DFT results

Calculations on Be2Zn3S4Se (R3m, #160) with PET-MAD-S 1.6+D3(BJ) (machine-learned potential) yield a minimum optical phonon frequency ω_min at the Γ point (imaginary modes negative) of 49.51 cm⁻¹.
With DFT-PBEsol, we obtain for Fe3Co2Ni (P-3m1, #164) (+2.25% biaxial strain in the (0001) plane) a mean density of states in a window of roughly ±0.2 eV centred on EF of 1.235 states/eV per atom, a degree of spin polarisation around EF of -75.19 %, a maximum local spin moment of 2.741 μB and an avg. in-plane stress (+ = tension) of 8.797 GPa.
Calculations on SnS2 (Fd-3m, #227) with r2SCANh yield a calculated bandgap energy of 1.92 eV. Experiment gives SnS2 (P-3m1) a band gap of 2.2 eV (n-type).
With DFT-PBEsol, we obtain for ScCoTe (P-43m) a mean atomic volume of 19.1 Å^3/atom.